Calculated properties

atomic Si on the Pd(111) surface, 1.7 Si atoms/nm², most stable site by rev-vdW-DF2 (remark: this method missed its lab check on pure metals) => adsorption energy of Si from solid Si, negative for exothermic adsorption -1.33 eV
amorphous In-Ga-Zn oxide (In:Ga:Zn = 1:2:1), O atom (bonded to 3 Ga; 3.26 Å from the defect) at interstitial H (charge -1; as a hydroxyl; nearest metals Ga at 2.4 Å, Ga at 2.5 Å, In at 3.1 Å, Ga at 3.3 Å and Ga at 3.3 Å) by LAK on r²SCAN geometries (remark: such values missed their lab check; a learned potential made the glass; metals trap two of the electrons, and in HSE06 such forms are almost never as stable as charge +1; includes a lasting rearrangement of the glass) => ¹⁷O NMR quadrupolar coupling parameter C_Q 5.49 MHz
amorphous Ga-Zn mixed oxide with a molar Ga-to-Zn ratio of 1:1, O atom (bonded to 2 Ga and 2 Zn; to 2 Ga and 1 Zn without the defect; 1.59 Å from the defect) at an O vacancy (charge +2; the missing O was bonded to 3 Ga; nearest metals Ga at 1.8 Å, Ga at 1.8 Å, Ga at 2.3 Å, Zn at 3.3 Å and Zn at 3.4 Å) by LAK on r²SCAN geometries (remark: such values missed their lab check; a learned potential made the glass; includes a lasting rearrangement of the glass) => ¹⁷O NMR quadrupolar coupling parameter C_Q -2.98 MHz
interstitial F at the Σ9 (221)[1-10] symmetric tilt grain boundary in fluorite CoSi2, 0.79 solute atoms per nm² by r²SCAN + Landauer transport (remark: this method missed its lab check on pure metals' clean boundaries; the solute changed the boundary's structure; may not be converged) => increase in resistance-area product over the clean boundary 0.63 fΩ m²